Computed values

We ran HISS on interstitial H near the interface of nitrided SiO2 on 4H-SiC(11-20) (5.3 Å into the 4H-SiC from interface 2, bonded to 1 C + 1 Si at charge +1, bonded to 4 Si at charge -1) (remark: one site in one model; a metastable level in HSE06; the same calculation in HSE06 missed its lab check) and found that its trap energy E$_T$ − E$_V$ for the +1/0 transition, with E$_V$ of 4H-SiC is 2.83 eV.